Simulation summary

La₃FeBi [R3m], -1% biaxial strain parallel to (0001); LDA; density of states within about 0.2 eV of the Fermi level 0.848 states/eV per atom; energy relative to the unstrained cell 2.229 meV/atom; mean in-plane stress, positive in tension -1.276 GPa
cyclohexaselenium (Se), 6 GPa; HSE06+D3; calculated band gap 1.7 eV [experimental value: Se (rhombohedral (Se6 rings), R-3) at ambient pressure: band gap = 1.9 eV]
Cu₂HgSnSe₂Te₂ [Fmm2]; LDA; density of states within about 0.2 eV of the Fermi level 0.098 states/eV per atom
Sr2MgSe3 [Immm]; HSE06; calculated band gap 3.0 eV
Ga₈N₅P₃ [P3m1]; PET-OMat-S (machine-learned potential); energy of formation -0.3 eV per atom
V₃Zn₆Al₂Ga [C2/m]; r2SCAN+SOC; volume 14 Å³ per atom
Sr₄GeSe₅ [I4]; LDA; hole mass (harmonic mean over directions) 0.824 m_e
SrInO₆I [P312]; GAM; lowest optical phonon at the zone centre (negative if imaginary) 104.8 cm⁻¹; mean electronic relative permittivity 3.341; long-wavelength refractive index (mean over directions) 1.828; birefringence (extraordinary less ordinary index) -0.158